Simulation summary

We ran r²SCAN+rVV10 on a bilayer of MoSiGeN4 (N-Ge-N-Mo-N-Si-N from the bottom) on MoSi2N4 with its upper layer shifted 7/12 of the cell's long diagonal from AbBcBbA AbBcBbA stacking (sites lettered from the bottom, anions in capitals, strained to a common lattice, AbBcBbA BcCaCcB is at 1/3) (remark: not checked against measurements) and found that its energy vs. the AbBcBbA BcCaCcB stacking is 10.92 meV per unit cell, its vertical separation between the closest atomic planes of neighboring layers is 2.976 angstrom and its electrostatic potential jump from the vacuum below to the vacuum above is 518.1 mV.
We ran DFT (LDA) on a parallel bilayer of MoGe2N4 in AbBcBbA AbBcBbA stacking (sites lettered from the bottom, anions in capitals) (remark: not checked against measurements) and found that its energy vs. the AbBcBbA BcCaCcB stacking is 53.79 meV per unit cell and its vertical separation between the closest atomic planes of neighboring layers is 3.570 angstrom.
We ran DFT (LDA) on a bilayer of WSiGeN4 (N-Si-N-W-N-Ge-N from the bottom) on WSiGeN4 (N-Ge-N-W-N-Si-N from the bottom) midway between AbBcBbA BcCaCcB and AbBcBbA CaAbAaC stacking (stacking order: bottom → top, anions: uppercase) (remark: not checked against measurements) and found that its energy vs. the AbBcBbA BcCaCcB stacking is 11.88 meV per unit cell and its vertical separation between the closest atomic planes of neighboring layers is 3.097 angstrom.